Computed values

formula; system; method; remark; adsorption energy (negative if bound) [eV]
Al(CH3)2Cl adsorbed on the mixed aluminum/scandium-terminated (111) face of Al3Sc already covered with 7.7 bromine atoms per square nanometer; 1.16 nm² cell; r2SCAN+rVV10//rev-vdW-DF2; the same calculation in rev-vdW-DF2 missed its lab check on clean surfaces; -0.53
iPrOH adsorbed on fluorinated bixbyite In2O3(111), with 3.4 bridging F per nm²; coverage 0.56 per nm², intact; rev-vdW-DF2//r2SCAN+rVV10; not checked against measurements; -1.27